Ti2AlN [P63/mmc, hexagonal], MAX phase, (0001)[1-100] shear, other stresses relaxed by r2SCAN => length of the most stretched Ti–Al bond at 0% shear strain 2.822 Å, length of the most stretched Ti–Al bond at 1.4% shear strain 2.846 Å, length of the most stretched Ti–Al bond at 3.5% shear strain 2.889 Å, length of the most stretched Ti–Al bond at 7% shear strain 2.978 Å, length of the most stretched Ti–Al bond at 10.5% shear strain 3.105 Å, length of the most stretched Ti–Al bond at 12.2% shear strain 3.196 Å